{"compound": "perovskite-phase BaTiO3 with Sr occupying 2 of the Ba sites and Hf occupying 2 of the Ti sites in 8 formula units", "system": "one SQS cell, no residual stress, Cm, pseudocubic axes a ≤ b ≤ c, single domain, 0 K, strain held fixed", "method": "r2SCAN+rVV10 with PBEsol's Born charges and ε∞", "remark": "this method missed its lab check; the cell is polar, so this may be a frozen ferroelectric's response", "minimum eigenvalue of the total (electronic + ionic) dielectric tensor": 27.7, "intermediate principal static dielectric constant": 50.6, "static relative permittivity εr (maximum principal value)": 52.8}